DFT results

crystal; symmetry; method; average Bader charge of Sc [e]; average Bader charge of V [e]; average Bader charge of B [e]
B8ScV3; P6/mmm; r2SCAN; 1.49; 1.33; -0.68